When interstitial Si in rhombohedral LaAlO3 in R-3c is calculated with r²SCAN with HSE06 band edges (remark: a further charge may be stable; a lower state may be missing), the maximum stable charge state, q_max is 4 e and the lowest stable charge state q is 0.00 e.
When bismuth-site tungsten in BiSbTe₃ in P2/m (alloy with ordered site occupancies) is calculated with HSE06 (remark: a charge may not be stable; this method missed its lab check), the maximum stable charge state, q_max is 2 e.
When lithium-site silver in rhombohedral LiNbO₃ in R3c is calculated with DD-RSH-CAM (remark: a further charge may be stable), the maximum stable charge state, q_max is 4 e and the lowest stable charge state q is 0.00 e.
When Fe on Al's site in Ga3AlP4 in P-43m (an ordered alloy) is calculated with HSE06 (remark: this method missed its lab check), the maximum stable charge state, q_max is 0.00 e and the lowest stable charge state q is -1 e.
We ran HSE06 on gallium-site tantalum in luzonite-type Ga₃AlAs₄ (alloy with ordered site occupancies) (remark: a charge may not be stable) and found that its maximum stable charge state, q_max is 2 e.
When aluminum-site carbon in InAl₃P₄ in P-43m (alloy with ordered site occupancies) is calculated with DD-RSH-CAM (remark: this method missed its lab check), the maximum stable charge state, q_max is 1 e and the lowest stable charge state q is -1 e.
We ran r²SCAN+rVV10 with HSE06 band edges on magnesium-site yttrium in MgZnSe₂ in P-4m2 (alloy with ordered site occupancies) (remark: this method missed its lab check) and found that its maximum stable charge state, q_max is 1 e and its lowest stable charge state q is 0.00 e.
When Ni on Zn's site in MgZn7Se8 in F-43m (an ordered alloy, on the 24g site with 4 Se neighbours at a mean 2.46 Å) is calculated with HSE06 (remark: this method missed its lab check), the maximum stable charge state, q_max is 0.00 e and the lowest stable charge state q is -1 e.